DFT results

Ni₃Sn [Pmmn, No. 59], a < b setting
functional: TASK
remark: not checked against measurements
Fermi surface area summed over both spins: 30.3 Å⁻²
mean Fermi velocity: 4.56 ×10⁵ m/s
density of states at the Fermi level: 0.540 states/(eV atom)

gaseous IrO2Cl, name: chlorodioxoiridium
functional: B2GP-PLYP-D3(BJ)//ωB97X-D3(BJ)
remark: not checked against measurements; the double hybrid and the other functionals disagree; spin-contaminated
vertical ionization energy: 11.35 eV

a-InGaZnO (In:Ga:Zn = 4:2:3), H atom (of a hydroxyl; nearest O at 0.978 and 1.82 Å; its O has Zn at 2.01 Å (which has 4 O), Zn at 2.05 Å (5 O), In at 2.25 Å (4 O)) at interstitial H (charge -1; as a hydroxyl; nearest metals Zn at 2.3 Å, Ga at 2.5 Å, Zn at 2.6 Å, In at 2.8 Å and Zn at 2.9 Å)
functional: LAK on r²SCAN geometries
remark: such values missed their lab check, which had only other elements; a learned potential made the glass; it may ionize in a larger cell; metals trap two of the electrons, and in HSE06 such forms are almost never as stable as charge +1; includes a lasting rearrangement of the glass
quadrupole coupling C_Q of ²H: 0.253 MHz
field-gradient asymmetry η: 0.04

Si₂H₆(ads) → SiH₃SiH₂(ads) + H(ads) on tetragonal MoSi₂(112) (Si termination, Si precoverage 16.9 nm⁻²), surface cell area 1.24 nm²
functional: r²SCAN+rVV10//rev-vdW-DF2
remark: not checked against measurements; the surface itself rearranges; the layer rearranges into a lower form than its reference; the layer has a lower arrangement that the search missed
reaction energy (each species adsorbed separately): -1.56 eV

Ta₃N₅ [Cmcm, No. 63], point defect Y_{Ta}, 4c Wyckoff site, 6 N neighbors, mean distance 2.08 Å
functional: r²SCAN with HSE06 band edges
remark: less sure for a partly filled d or f shell
transition level above valence band (+2/+1): 0.84 eV
transition level below conduction band (+2/+1): 1.44 eV

Y in place of Zr paired with a vacancy of O at the 180° domain wall on (010) in polar orthorhombic (Pca21) ZrO2, with the tetragonal pattern kept and the polar layers in register, charge +1, defect at (0, 0, 0) and (-0.25, -0.25, -0.25) of the non-polar parent's cell, 3-fold O site, one defect per 54 Å² of wall
functional: PBEsol on r²SCAN+rVV10 geometries
remark: not checked against measurements; the defect's form is only metastable; the wall slides freely from some places; uncorrected for its images' field, which can attract the wall
binding energy to the wall (positive if they attract): 1.122 eV

a Si dangling bond (backed by three C) with added H near the interface of SiO2 on 4H-SiC(1-100), 0.4 Å into the 4H-SiC from interface 2
functional: r²SCAN
remark: one site in one model; a lower structure may be missing; the same calculation in HSE06 missed its lab check
binding energy (positive if bound) relative to interstitial H 2.9 Å into the 4H-SiC (Fermi level at the VBM of 4H-SiC): 0.27 eV
binding energy (positive if bound) relative to interstitial H 2.9 Å into the 4H-SiC (Fermi level at mid-gap of 4H-SiC): 2.87 eV
binding energy (positive if bound) relative to interstitial H 2.9 Å into the 4H-SiC (Fermi level at the CBM of 4H-SiC): 2.53 eV

Ru(0001) fully covered with fcc-site H, C atom (in C9H24NO3Si, which has no bond to the surface; bonded to 3 H and C; one of 3 alike) of reacted (3-aminopropyl)triethoxysilane (turned into C9H24NO3Si (with H from the slab, with no bond to the surface)), 0.63 nm⁻² coverage
functional: RPBE ΔSCF on r²SCAN+rVV10 geometries
remark: its lab check passed, but had no case like this; other products may be lower; the hole is probably overscreened in this small cell
core-level C 1s binding energy (from the Fermi level, calibrated to one measured line): 285.38 eV